Simulation summary

RhPt6Cu5 (space group Immm) by r2SCAN -> Re εr at 633 nm wavelength -17, optical dielectric constant (imaginary part, 633 nm) 21
CsBe2TiF8 (space group P-1) by r²SCAN+U -> ΔEf -3.52 eV per atom
monoclinic Li2SeO4·H2O (space group P21, #4) by HSE06 -> calculated bandgap 6.40 eV
rhombohedral Rb3Sc3CrSe8 (space group R-3m, #166) by r²SCAN+rVV10 -> net magnetic moment μ 0.18 μB/atom
monoclinic KMgInP2 (space group C2/m, #12) by r²SCAN+rVV10 -> E(VB) − E(VB−1) 0.00 eV
tetragonal Ti2SiSb3 (space group P-4m2, #115) by r2SCAN -> density of states at the Fermi energy 0.35 per eV per atom
RbCrCl3 (space group P-1) by r²SCAN+U+rVV10 -> atomic volume 25.9 Å3/atom
LaMg8Ag4 (space group I4/mmm) by r2SCAN -> mean Bader atomic volume of lanthanum 27.8 Å3, mean Bader atomic volume of magnesium 10.8 Å3, mean Bader atomic volume of silver 39.5 Å3